r2SCAN gives Ru at the Σ13 (510)[001] symmetric tilt grain boundary in fcc Cu (one solute atom per 0.98 nm²) (remark: only its sign was checked against measurements) a change in Griffith work of interfacial separation per solute atom (Rice-Wang, negative if embrittling), solute at the energetically preferred site on either fracture surface of 0.24 eV and a solute-induced change in work of separation, with the solute at its most stable site on either fracture surface of 0.04 J m⁻².
transition-state theory on r2SCAN+rVV10 gives the reaction O-H* + Hf(NMe2)4 → O-Hf(NMe2)3* + HNMe2 (Hf(NMe2)4 = tetrakis(dimethylamido)hafnium) at a full inhibitor layer of (3-aminopropyl)triethoxysilane (bound by APTES + H* → SiC7H18NO2* + C2H6O; 1.4 per nm²) on amorphous SiO2 with 4.1 OH per nm² (1.45 nm² cell, gas at 10 Pa) (remark: not checked against measurements; from a constrained structure, not a true saddle; one patch of a glass that a learned potential made; the slab has a lower form; with estimated vibrations) an Arrhenius activation energy referenced to the adsorbed state at 250 °C of 0.30 eV, a log₁₀ of the Arrhenius prefactor for the surface reaction starting from the adsorbed state, in s⁻¹, at 250 °C of 12.6, a decadic logarithm of the rate coefficient in s⁻¹ for reaction out of the adsorbed state at 250 °C of 9.7, a lg(k$_{rev}$/s⁻¹), T = 250 °C of 9.0 and a log10 of the reaction probability at 250 °C of -3.3.
RPBE predicts that interstitial O at the Σ5 (210)[001] symmetric tilt grain boundary in fluorite NiSi2 (one solute atom per 1.30 nm²) (remark: not checked against measurements; the cut leaves faces that lie above the crystal's plain ones) has a Rice-Wang embrittlement energy per solute atom, signed negative for embrittlers and positive for cohesion enhancers, solute not redistributed after cleavage of -0.45 eV.
DD-RSH-CAM gives a W-on-In substitution (W$_{\mathrm{In}}$) in bixbyite indium oxide in Ia$\bar{3}$ (on the 24d site with 6 O neighbours at a mean 2.19 Å) (remark: this charge state isn't settled) a d$_{min}$(W–O), q = +3 of 1.85 Å, an off-center distance of the W dopant, charge state +3 of 0.02 Å, a d$_{min}$(W–O), q = +2 of 1.91 Å and an off-center distance of the W dopant, charge state +2 of 0.01 Å.
LDA gives SrTiO$_3$ perovskite (2 Gd_Sr + 1 Sr vacancy per 8 f.u.) (lowest arrangement found, stress-free, space group Pmm2, pseudocubic axes a ≤ b ≤ c) (remark: the same calculation in PBEsol on the r2SCAN+rVV10 structure missed its lab check) an ion-clamped dielectric constant in the a direction of 6.19, an ion-clamped dielectric constant along b of 6.21 and an ε$_∞$ (E ∥ c) of 5.39.
ωB97M-V//r2SCAN+rVV10 gives the reaction O-H* + MoO2Br2 → O-MoOBr2(OH)* on amorphous WO$_3$ with 4.1 × 10¹⁴ OH/cm² (model of W native oxide) (1.46 nm² cell) (remark: r2SCAN+rVV10 missed its lab check on barriers; a lower path may exist; one patch of a glass that a learned potential made) a ΔE‡ (from the adsorbed state) of 0.77 eV and a TS energy relative to separated reactants of 0.00 eV.
HSE06 ΔSCF on r2SCAN geometries gives Sn on Hf's site next to interstitial F in monoclinic HfO2 in P21/c (charge -1, atom: O with 2 Hf at 2.04 to 2.05 Å and 1 Sn at 2.15 Å, 2.2 Å from the defect) (remark: such values missed their lab check) an O 1s binding energy shift with respect to the corresponding site in the pristine bulk of -0.36 eV and an O 1s BE shift referenced to the mean over O sites in the pristine host of -0.62 eV.
HSE06-D3(BJ)//r2SCAN+rVV10 gives the reaction Si-H* + Mo(C6H6)2 → Si-Mo(C6H6)(C6H6·H)* on Si(100)-(2×1), with one H on each dimer atom (1.18 nm² cell) (remark: r2SCAN+rVV10 missed its lab check on barriers; a lower path may exist; a structure isn't fully relaxed) a TS energy relative to separated reactants of 1.45 eV.
r2SCAN-D4//ωB97X-D3(BJ) gives an intermediate in the gas-phase ligand-exchange reaction HfF$_4$ + BH$_3$ → HfHF$_3$ + BH$_2$F (singlet, with both the old and the new bonds) (remark: not checked against measurements) a ΔH_298 with respect to the isolated reactants of -75.0 kJ/mol.
rev-vdW-DF2 predicts that cyclo[C(CH2CH3)(SiH3)CHCHCHCH] adsorbed on Si-terminated CoSi2(111) has a largest C-C bond length inside the adsorbate of 1.54 Å, a length of the C–Si bond in the adsorbed state of 1.95 Å and a max. Si-H bond length (adsorbate) of 1.50 Å.
vdW-DF2 predicts that CH3CH2SH on clean Ta(110) (coverage 0.81 per nm², intact) (remark: at best metastable, as a reacted form is lower in r2SCAN+rVV10) has a closest bonding distance of adsorbate S to surface Ta of 2.61 Å.
r2SCAN on r2SCAN+rVV10 geometries gives an O atom (bonded to C, and to Ru of the surface) of intact adsorbed benzaldehyde on (0001) face of ruthenium with 25% of its hcp hollows filled by oxygen in a 2×2 superstructure (coverage 0.99 per nm²) (remark: a bond of the surface opens) a Bader atomic charge q(O) in the electronic ground state of -1.09 e, a Bader charge of O with the core hole (hole charge included) of -0.70 e and an extra electrons in the adsorbate's Bader volumes with the core hole relative to the ground state (overestimate of charge transfer) of 0.74.
CCSD(T)//ωB97X-D3(BJ) gives the gas-phase dissociative ionization e⁻ + TaH5 → TaH4 + H⁺ + 2 e⁻ (remark: not checked against measurements) a reaction threshold energy from thermochemistry at 0 K of 16.28 eV.
HISS predicts that the N_O defect in a-In-Ga-Zn-O with a cation ratio of In:Ga:Zn = 5:1:3 (at an O site originally bonded to Zn at 1.90 Å, Zn at 2.10 Å, In at 2.11 Å, In at 2.15 Å) (remark: a learned potential made the glass; not checked against measurements, and a related check on crystals missed; one site in one model) has an E$_c$ − ε(−1/+1) of 1.01 eV and an ε(−1/+1) − E$_v$ of 2.07 eV.
PBEsol ΔSCF on r2SCAN+rVV10 geometries predicts that an N atom (bonded to H, C and N) of intact adsorbed benzotriazole on clean TiN(100) (coverage 0.86 per nm²) (remark: its lab check passed, but had no case like this) has an E$_B$(N 1s) (E$_F$ = 0, calibrated to one experimental line) of 401.25 eV and a N 1s BE shift from the substrate signal of 3.82 eV.
B2GP-PLYP-D3(BJ)//ωB97X-D3(BJ) gives the gas-phase dissociative ionization e⁻ + Rh(hfac)(C2H4) → Rh(C2H4) + hfac⁺ (rearranged) + 2 e⁻ (hfac: hexafluoroacetylacetonato) (remark: not checked against measurements) a reaction threshold energy from thermochemistry at 0 K of 13.88 eV.